DFT results

Compound	Space group	Case	Method	Remark	Result
rhombohedral Ca2TeS	R3m, rhombohedral	-	DD-RSH-CAM with spin-orbit coupling	-	computed excess of the least direct gap over the band gap by DD-RSH-CAM 0.00 eV
tetragonal AlHg2AgS4	I-4, tetragonal	temperature: 300	PBEsol	-	lattice thermal conductivity along c at 300 K by the Boltzmann equation in PBEsol 0.59 W/(m K)
triclinic V2ScO6	P-1, triclinic	-	HSE06, on the structure from r2SCAN+U, of the electrons alone, at long wavelengths	-	refractive index in HSE06 2.324; birefringence in HSE06 0.346
tetragonal Au3Ca5	I4/mcm, tetragonal	(112) facet	r2SCAN+rVV10	-	surface energy 0.76 J/m2
rhombohedral ZnHgS2	R3m, rhombohedral	-	HSE06	-	computed least direct gap 1.39 eV
rhombohedral ScSb3Te6	R-3m, rhombohedral	temperature: 900, carriers: electrons, doping: 19	strained cells' stresses (r2SCAN+rVV10)	-	longitudinal modulus, as AMSET was given it 55 GPa
tetragonal Ir4Mg3U	P4/mmm, tetragonal	-	r2SCAN	-	density 13.95 g/cm³; energy above competing phases -22 meV/atom; cohesive energy 5.42 eV/atom; states at Fermi level 0.35 per eV per atom
La2SnO	Cmcm	temperature: 300	Boltzmann equation in r2SCAN	-	mean width of the phonons, as a share of their frequency, at 300 K by the Boltzmann equation in r2SCAN 2.68 %; share of the lattice thermal conductivity that is tunnelling between modes at 300 K by the Boltzmann equation in r2SCAN 4.00 %
triclinic V5Sn3Li4O16	P1, triclinic	-	r2SCAN with the gap of HSE06, with independent particles	-	film's extinction coefficient k at 365 nm 0.06; film's refractive index n at 365 nm 2.02
orthorhombic NiSrAs2	Cmcm, orthorhombic	-	r2SCAN	-	volume 19.9 Å³/atom
monoclinic Sn2Zn2Sb3P	C2, monoclinic	-	r2SCAN	-	magnetic moment 0.00 μB/atom
tetragonal Tc2ThSi2	I4/mmm, tetragonal	-	r2SCAN, for the best-conducting or the mean polarisation	above a zero of ε1 at 1.99 eV that is too damped to count	energy of the lowest plasmon for the best-conducting or the mean polarisation 6.37 eV
monoclinic HgCu2SiTe2S2	C2, monoclinic	temperature: 600, carriers: electrons, doping: 19	AMSET, without screening, in r2SCAN with spin-orbit coupling	-	mobility of electrons at 600 K by AMSET 152 cm²/(V s); Seebeck coefficient with 10¹⁹ electrons per cm³ at 600 K by AMSET -205 μV/K
PbBi2Nb2O9	I4/mmm	-	the Bethe-Salpeter equation (on r2SCAN's bands)	-	binding energy of the lowest singlet exciton by the Bethe-Salpeter equation 0.169 eV; height of the lowest singlet exciton above the lowest triplet 1.9 meV; separation of the lowest singlet from the first that isn't dark 169 meV
Ru2Ge3	P-4c2	-	r2SCAN	-	electronic permittivity by r2SCAN 23.10
monoclinic GaInZnTeS3	P2/m, monoclinic	-	r2SCAN+rVV10	-	formation energy -0.75 eV/atom